* PdTe2 (palladium ditelluride) (P-3m1, #164): SCAN DOS within ~0.2 eV of EF 0.445 states/eV per atom, Fermi velocity averaged over the Fermi surface 7.424 10⁵ m/s
* intermetallic Au3Cu3Sn2 (Amm2, #38), strained +1.12% in shear between [001] and [100]: LDA DOS within ~0.2 eV of EF 0.260 states/eV per atom, strain energy 0.277 meV/atom, shearing stress (τ) 0.502 GPa